DFT (r2SCAN) predicts that InZrB (No. 166) has a net magnetic moment of 0.00 μB per atom.
r²SCAN+rVV10 predicts that BaCuInS3 (Cm) has a net magnetic moment of 0.00 μB per atom.
DFT (r2SCAN) gives AlMo2Ti (No. 225) (remark: the magnetic order is undecided) a net magnetic moment of 0.23 μB per atom.
DFT (r2SCAN) predicts that Pd5Se4 (No. 84) has a net magnetic moment of 0.00 μB per atom.
r²SCAN+U predicts that V2O5 (No. 43) has a net magnetic moment of 0.00 μB per atom.
DFT-PBEsol predicts that NbB2 (No. 164) has a net magnetic moment of 0.00 μB per atom.
DFT (r2SCAN) gives PtZn2O4 (No. 91) a net magnetic moment of 0.00 μB per atom.
DFT (r2SCAN) gives Re4ThBaSi4C2 (No. 123) a net magnetic moment of 0.00 μB per atom.